kesterite Na2ZnSnS4: theory against experiment

Band gap: lab: 3.1 eV (tetragonal) | calculated: r2SCAN 2.54 eV; DD-RSH-CAM with spin-orbit coupling 4.09 eV; DD-r2SCANH with spin-orbit coupling 3.97 eV; QSGW with the vertex 3.93 eV; G0W0 with spin-orbit coupling 3.72 eV; HSE06 with spin-orbit coupling 3.13 eV; HSEsol 3.13 eV; PBE0 3.88 eV; GW (G0W0@r2SCAN) 3.72 eV; r2SCAN+rVV10 2.48 eV; HSE06 3.13 eV